Computed values

formula; system; theory; remark; result
thermal ALD of Ni on Ni(111) from Ni(tmeda)Cl2, then H2; doses: 10 Pa for 2 s then 100 Pa for 10 s, with 5 s purges, tmeda: tetramethylethylenediamine; a mean-field microkinetic model on RPBE//rev-vdW-DF2 (worse than guessing on published processes); "this model missed its lab check; the model has no sink for the precursor's carbon, so any that stays limits growth; the precursor may be bound too weakly, as this method favours another spin; unlimited, CVD-like growth from an endless supply of gas, with solid C favoured"; net Ni deposition per ALD cycle at 400 °C 2.0 atoms/nm²
thermal ALD of NiSi on Ni/Si-terminated NiSi(010) (axes b < a < c) from Ni(CO)4, then SiH2Cl2; doses: 10 Pa for 2 s then 100 Pa for 10 s, with 5 s purges; a mean-field microkinetic model on optB88-vdW//rev-vdW-DF2 (worse than guessing on published processes); "this model missed its lab check; growth from the precursor alone may be false; the model has no sink for the precursor's carbon, so any that stays limits growth; saturation is unsure, as dense layers rebuild the surface; unlimited, CVD-like growth from an endless supply of gas, off the film's composition"; "net Ni deposition per ALD cycle at 100 °C 15 atoms/nm²; net Si deposition per ALD cycle at 100 °C 1.0 atoms/nm²"